First-principles data

Crystal; Space group; System; experimental value; Theory; Remark; Result
MoTaS2Se2; P-6m2; on the lattice of MoVS2Se2; -; rev-vdW-DF2; -; near-Fermi-level density of states (DOS, window half-width ≈ 0.2 eV) 0.503 states/eV per atom
Sr2Ag2PSb; P-6m2; +3% biaxial strain in the (10-10) plane; -; r2SCAN meta-GGA; -; atomic volume 27.2 Å³ per atom
alpha-NiMoO4; C2/m; +2.4% biaxial strain in the (001) plane; unstrained NiMoO4 (C2/m): band gap = 2.2 eV; GW (G0W0 from r2SCAN); -; theoretical VBM–CBM gap 4.36 eV
BNaSe₂; I4̄2d; -; -; DFT (PBEsol); doubtful; electron effective mass m* 0.64 m_e
Al₃GaP₇Sc₃; R3m; -; -; HSE06 hybrid DFT; -; atomic volume 22.7 Å³ per atom
Ga₂GeMgN₄; Pmm2; -; -; PET-OMAD-S (machine-learned potential); without LO-TO splitting; highest Γ-point phonon frequency 744 1/cm
BaCuO2; Cmmm; -; -; r2SCAN meta-GGA; -; formation energy -1.75 eV/atom
Cd4SSeTe2; I-42m; -; -; DFT-LDA; -; atomic volume 29.2 Å³ per atom